Calculated properties

Compound & Symmetry & Case & Functional & Local moment on the tungsten atoms nearest the surface [Bohr magnetons] \\
\hline
ScWO₄ & Cmmm & (010) face, outermost layer O, subsurface ScWO₂ & r2SCAN+U & 0.46 \\